compound & space group & case & method & remark & result \\
\hline
ZnO & - & Ag–Li defect pair (Ag_Zn–Li_Zn), global-minimum configuration found for each charge state & DD-r²SCAN & the pair may not be bound; not checked against measurements & lowest diagonal component of the elastic dipole tensor in its principal axes, for charge state -2 and a Fermi level at the valence band edge (positive if it swells the crystal) 3.3 eV; middle principal elastic dipole moment at charge -2, Fermi level at VBM (sign convention: positive expands the crystal) 3.4 eV; elastic dipole tensor, max. principal value (q = -2, EF at VBM, > 0 for expansion) 4.0 eV \\
interstitially incorporated C close to where the SiO2 film meets the 4H-SiC(11-20) substrate & - & 4.6 Å into the amorphous SiO2 from interface 2, bonded to 1 O + 1 Si at charge +2, bonded to 1 O + 2 Si at charge -2, Fermi level at the VBM of 4H-SiC, against graphite & DFT-HSE06 & one site in one model; includes a wider rearrangement of the stack; not checked against measurements & E_form(q = +1) 4.33 eV; E_form(q = 0) 4.64 eV \\
cubic Y2O3 & Ia-3, no. 206 & Ge–Si defect pair (Ge_Y–Si_Y), charge +1, spin 1/2, on the Y site with 6 O at a mean 2.28 Å and the Y site with 6 O at a mean 2.28 Å, about C1 symmetry, nucleus: O with 1 Ge at 1.89 Å and 3 Y at 2.37 to 2.47 Å, 1.89 Å from the atom with the most spin & DFT-HSE06 & this charge is never the stable one & smallest-magnitude principal value of the ¹⁷O hyperfine tensor -46.9 MHz; intermediate-magnitude principal value of the ¹⁷O hyperfine tensor -47.0 MHz; oxygen-17 hyperfine interaction tensor eigenvalue farthest from zero -97.7 MHz; core contribution to the ¹⁷O Fermi contact term 13.2 MHz \\
WSi2 & - & [1-11]-oriented step edge on the (110) face, C11b structure, unreconstructed, one layer high & DFT-PBEsol & not checked against measurements; not resolved from the numerical error & prefactor A of the repulsive energy per unit length A/w² between steps a distance w apart -94 meV Å \\
an O vacancy near the interface of HfO2 on GaAs(110) & - & 5.4 Å into the amorphous HfO2 from interface 1, the upper (110) face of GaAs against HfO2, at a site bonded to 3 Hf & DFT-HSE06 & one site in one model; this method missed its lab check & Fermi contact coupling of 177Hf at the atom carrying the most spin, charge state +1 98.5 MHz \\
an O vacancy holding one H in amorphous SnO2 & - & mean over 8 sites with 3 Sn around the site & DFT-HSE06 & a learned potential made the glass; not checked against measurements; the RPA puts such levels lower in energy; some of its traps are shallow in r2SCAN, and may ionise in a larger cell; at some sites another trap is over 1 eV lower & transition level (-/+) below Ec -0.98 eV \\
2-atom In nanocluster on W(110) with O occupying threefold hollows in a (2×1) superstructure at 50% of a monolayer & - & minimum-energy configuration found, non-reacted with the surface & DFT-PBEsol & the same calculation in r2SCAN+rVV10 missed its lab check & Eb/n relative to isolated adatoms (positive = attractive) 0.07 eV; single-atom removal energy, referenced to an isolated adatom on the surface 0.14 eV; Eb = (E_slab + n E_atom − E_cluster/slab)/n 2.81 eV \\
a-InGaZnO (In:Ga:Zn = 1:1:2) & - & Zn atom (bonded to 4 O; 2.99 Å from the defect) at interstitial H (charge +1; as a hydroxyl; nearest metals Ga at 2.5 Å, In at 2.6 Å, In at 2.7 Å, Ga at 2.9 Å and Zn at 3.0 Å) & DFT-r2SCAN & not checked against measurements; a learned potential made the glass; without the cell's charged background, about 0.2 eV higher per unit of positive charge; with the core hole its sign may differ & initial-state chemical shift of the Zn 1s binding energy from its mean in the defect-free film -0.11 eV; Zn 1s binding energy shift without final-state effects, relative to the same atom in the absence of the defect 0.09 eV \\
antipolar orthorhombic (Pbca) Hf0.5Zr0.5O2 & - & clamped to the polar phase's (101) plane at +3% biaxial strain, in its own lowest orientation, one quasi-random Hf16Zr16O64 cell & DFT-r2SCAN & not checked against measurements & shortest lattice parameter of the pseudocubic cell 5.119 Å; intermediate-length cell edge in the pseudocubic setting 5.168 Å; longest pseudocubic lattice parameter 5.202 Å \\
elementary step CH3CH(CH3)CH3* → CH3CH(CH2)CH3* + H* on D0₂₃-type ZrAl3(110) with Al termination & - & - & harmonic transition-state theory on rev-vdW-DF2 & this method missed its lab check on barriers & base-10 logarithm of the forward reaction rate constant in s⁻¹ at 200 °C -1.5; base-10 logarithm of the forward reaction rate constant in s⁻¹ at 300 °C 0.8; base-10 logarithm of the forward reaction rate constant in s⁻¹ at 400 °C 2.4; log10 kb (s⁻¹ per site, unit coverages) at 300 °C 2.2; log₁₀ of the surface reaction probability per collision from the gas phase at 300 °C -11.4 \\
quartz (SiO2) & P3_221, no. 154 & S–O defect pair (S_O–O_i), charge -1, spin 1/2, about C1 symmetry, nucleus: Si with 4 O at 1.59 to 1.64 Å, 2.89 Å from the atom with the most spin & DFT-HSE06 & this charge is never the stable one & spin density integrated over the atom's Voronoi cell -0.004 electrons; s-projected spin magnetization within the atom's PAW sphere -0.002 electrons; p-orbital spin population in the atom's PAW sphere -0.004 electrons; Nd↑ − Nd↓ in the atom's PAW sphere -0.002 electrons \\
TiN & Fm-3m, no. 225 & tantalum atoms randomly occupying titanium lattice sites, Ti-site fraction 6%, overall site fraction 2.9/100 & DFT-PBEsol & - & crystal density 6.14 g cm⁻³; volume change relative to the perfect crystal with the same number of lattice sites (uncertainty at least 0.5 percentage points) 0.8 % \\
additional molybdenum atom in the amorphous Na2Si2O5 matrix & - & net charge +2, Fermi energy at midgap, cell average over ground-state sites & r²SCAN+rVV10 on r²SCAN geometries & not checked against measurements; a learned potential made the glass & E_sol (ref. bulk Mo) 1.99 eV; solution energy referenced to the isolated Mo atom -4.00 eV \\
Ruddlesden-Popper Ba5Hf4O13 & - & stress-free, space group I4/mmm, the ideal Ruddlesden-Popper cell's axes a ≤ b, single domain at 0 K and fixed strain & r²SCAN+rVV10 with PBEsol's Born charges and ε∞ & - & static dielectric tensor component εaa 32.9; b-axis static dielectric constant 32.9; zero-frequency relative permittivity for E ∥ c 24.9 \\
the reaction CH3CCH2* → CH2CCH2* + H* on Mo/Si-terminated tetragonal MoSi2(110) & - & - & harmonic transition-state theory on r²SCAN+rVV10//rev-vdW-DF2 & the same calculation in rev-vdW-DF2 missed its lab check on barriers & base-10 logarithm of the forward reaction rate constant in s⁻¹ at 200 °C 10.9; base-10 logarithm of the forward reaction rate constant in s⁻¹ at 300 °C 11.3; base-10 logarithm of the forward reaction rate constant in s⁻¹ at 400 °C 11.6; log10 kb (s⁻¹ per site, unit coverages) at 300 °C 10.5 \\
interstitial hydrogen in amorphous indium tin oxide (In:Sn = 5:1) & - & site-averaged, EF at the CBM, relative to ½H2 & HISS & a learned potential made the glass; not checked against measurements; some of its traps are shallow in r2SCAN, and may ionise in a larger cell & E_form, charge state -1 0.70 eV \\